{"formula": "Σ3 (111)[1-10] symmetric tilt grain boundary in fluorite CoSi2", "case": "30-site bicrystal, 3.8 Å wide at its narrowest, GBs every 15 Å, 450 eV basis cutoff, strained along the GB normal at 0 K with lateral lattice constants fixed, ε = 0 at the pristine bicrystal length, positive = tensile", "xc": "RPBE", "remark": "a lower structure of the boundary may exist; the cell has a further fault beside this boundary; not fully relaxed", "normal stress (at 15.75% strain) [GPa]": 15.5, "normal stress (at 16.5% strain) [GPa]": 15.8, "normal stress (at 18% strain) [GPa]": 16.7}
{"formula": "defect-free single crystal of face-centered cubic Cu", "case": "tension normal to (551) at 0 K, lateral lattice fixed, no shear, smallest cell so no slip is possible, tensile stress positive", "xc": "r2SCAN", "normal stress (at 0% strain) [GPa]": 0.1, "normal stress (at 3% strain) [GPa]": 6.3, "normal stress (at 6% strain) [GPa]": 11.3, "normal stress (at 9% strain) [GPa]": 15.1, "normal stress (at 12% strain) [GPa]": 17.9, "normal stress (at 15% strain) [GPa]": 19.5}
{"formula": "perfect crystal of C11b MoSi2", "case": "tension normal to (103) at 0 K, lateral lattice fixed, no shear, smallest cell so no slip is possible, tensile stress positive", "xc": "PBEsol", "normal stress (at 0% strain) [GPa]": -0.4, "normal stress (at 3% strain) [GPa]": 13.2, "normal stress (at 6% strain) [GPa]": 23.7, "normal stress (at 9% strain) [GPa]": 31.5, "normal stress (at 12% strain) [GPa]": 36.9, "normal stress (at 15% strain) [GPa]": 40.0}
{"formula": "perfect crystal of hcp Ru", "case": "tension normal to (11-22) at 0 K, lateral lattice fixed, no shear, smallest cell so no slip is possible, tensile stress positive", "xc": "PBEsol", "normal stress (at 0% strain) [GPa]": 0.1, "normal stress (at 3% strain) [GPa]": 16.8, "normal stress (at 6% strain) [GPa]": 29.4, "normal stress (at 9% strain) [GPa]": 38.6, "normal stress (at 12% strain) [GPa]": 44.8, "normal stress (at 15% strain) [GPa]": 48.8}
{"formula": "fcc Ir bicrystal with substitutional Th at its Σ5 (210)[001] symmetric tilt boundary", "case": "0.17 nm² of GB area per Th atom, stretched perpendicular to the GB plane at 0 K, in-plane lattice parameters fixed, bicrystal of 30 sites, 3.9 Å minimum width, GBs 13 Å apart, strain measured from the undoped bicrystal length, tension taken as positive", "xc": "PBEsol", "remark": "not fully relaxed", "normal stress (at 24% strain) [GPa]": 16.0}
{"formula": "Sigma 3 (112)[1-10] symmetric tilt grain boundary in NiAl of CsCl type", "case": "44-site bicrystal, 4.0 Å wide at its narrowest, GBs every 13 Å, 450 eV basis cutoff, strained along the GB normal at 0 K with lateral lattice constants fixed, ε = 0 at the pristine bicrystal length, positive = tensile", "xc": "RPBE", "normal stress (at 0% strain) [GPa]": -0.3, "normal stress (at 3% strain) [GPa]": 6.2, "normal stress (at 6% strain) [GPa]": 11.5, "normal stress (at 9% strain) [GPa]": 15.7, "normal stress (at 12% strain) [GPa]": 18.6, "normal stress (at 15% strain) [GPa]": 20.3}
{"formula": "Cd substituting for Ti at the (11-21)[1-100] symmetric tilt grain boundary in hcp Ti", "case": "one Cd atom per 0.25 nm² of boundary, pulled along its normal at 0 K with the lateral lattice held, 36-site bicrystal 5.1 Å across at its narrowest with boundaries 13 Å apart, strain counted from the clean bicrystal's length, tension positive", "xc": "RPBE", "remark": "a lower structure of the boundary may exist; the cell's two boundaries interact; the boundary hardly binds this guest, so it's unlikely to reach this coverage; not fully relaxed", "normal stress (at 15% strain) [GPa]": 7.5}